Calculated properties

low-density a-InGaZnO4 (ρ = 5.53 g/cm³), H atom (neighbours In at 1.88 Å (which has 4 O), In at 1.92 Å (5 O), In at 2.45 Å (4 O); nearest O at 2.34 and 2.46 Å) at an O vacancy holding two H (charge 0; as two H on metals; the missing O was bonded to 4 In; nearest metals In at 2.1 Å, In at 2.3 Å, In at 2.3 Å, In at 2.5 Å and Zn at 3.5 Å)
functional: HSE06 on r2SCAN geometries
remark: such values missed their lab check, which had only other elements; a learned potential made the glass; the structure isn't a minimum in HSE06
C_Q(²H): 0.041 MHz
asymmetry η_Q of the quadrupole coupling tensor: 0.43